{"formula": "monoclinic HfO2(-111) hydroxylated to 2.3 OH/nm² at terminal sites and 2.3 OH/nm² at bridging sites", "case": "reaction O-H* + Hf(NMe2)4 → O-Hf(NMe2)3* + HNMe2 (Hf(NMe2)4 = tetrakis(dimethylamido)hafnium) at a full inhibitor layer of aniline (bound by aniline + OH* → C6H6N* + H2O; 4.6 per nm²), less one molecule per cell,, lateral cell area 1.31 nm², under 10 Pa of gas", "xc": "transition-state theory on r2SCAN+rVV10", "remark": "not checked against measurements; a higher saddle may lie on the way; from a constrained structure, not a true saddle; with estimated vibrations", "log10(net TOF / s⁻¹) at 150 °C, without competing reactions": -42.0, "log10(net TOF / s⁻¹) at 250 °C, without competing reactions": -35.6, "log10(net TOF / s⁻¹) at 350 °C, without competing reactions": -31.3}
{"formula": "SiOCH, modeled as methylated amorphous SiO2 with 2.8 Si-CH3 and 1.4 OH per nm²", "case": "reaction O-H* + Ir(acac)3 → O-Ir(acac)2* + Hacac (Ir(acac)3 = tris(acetylacetonato)iridium) at a full inhibitor layer of (dimethylamino)trimethylsilane (bound by SiMe3(NMe2) + H* → SiC3H9* + C2H7N; 0.7 per nm²), lateral cell area 1.45 nm², under 10 Pa of gas", "xc": "transition-state theory on optB88-vdW//r2SCAN+rVV10", "remark": "not checked against measurements; crowded by its periodic images; one patch of a glass that a learned potential made; the slab may have a lower form; with estimated vibrations", "log10(net TOF / s⁻¹) at 250 °C, without competing reactions": -18.2, "log10(net TOF / s⁻¹) at 350 °C, without competing reactions": -15.0}